DFT results

* ZnAuGaS3 (Cm, monoclinic), (010) surface: r2SCAN+rVV10 valence band maximum below the vacuum level 5.87 eV
* iridarsenite (iridium diarsenide), (100) surface: DFT-r2SCAN valence band maximum below the vacuum level 5.29 eV
* ordered Hg0.25Zn0.75Te (Pmn21, orthorhombic), (010) surface: DFT-r2SCAN valence band maximum below the vacuum level 5.32 eV
* MnBO3 (C2/c), (10-1) surface: DFT-r2SCAN valence band maximum below the vacuum level 6.71 eV
* CsDyZnTe3 (Cmcm, orthorhombic), (010) surface: r2SCAN+rVV10 (remark: 4f levels left out) valence band maximum below the vacuum level 2.87 eV
* CdS (P63mc), (11-20) surface: DFT-r2SCAN valence band maximum below the vacuum level 6.27 eV [expt.: CdS (phase not stated): ionisation energy = 7.26 eV (photothreshold)]
* chalcopyrite ZnSiP2 (I-42d), (110) surface: r2SCAN+rVV10 valence band maximum below the vacuum level 5.79 eV
* Mg2TeI2 (R-3m), (0001) surface: r2SCAN+rVV10 valence band maximum below the vacuum level 5.77 eV
* CuSiAsS (R3m), (11-20) surface: r2SCAN+rVV10 valence band maximum below the vacuum level 5.02 eV
* ZnMnFe4O8 (F-43m, cubic), (100) surface: r2SCAN+U valence band maximum below the vacuum level 5.24 eV
* Cu3AsSe2S2 (Pmn21), (010) surface: DFT-r2SCAN valence band maximum below the vacuum level 4.90 eV
* Er7FeI12 (R-3), (11-20) surface: DFT-r2SCAN (remark: 4f levels left out) valence band maximum below the vacuum level 4.10 eV
* ordered Ba0.5Sr0.5V2N4 (P-31m, trigonal), (0001) surface: DFT-r2SCAN valence band maximum below the vacuum level 3.79 eV
* Rb2KAlF6 (Fm-3m, cubic), (111) surface: DFT-r2SCAN valence band maximum below the vacuum level 5.85 eV
* zinc-blende AlAs (F-43m), (110) surface: DFT-r2SCAN valence band maximum below the vacuum level 5.61 eV [expt.: AlAs (F-43m): ionisation energy = 6 eV]
* BaY2NiO5 (Immm), (010) surface: DFT-r2SCAN valence band maximum below the vacuum level 4.99 eV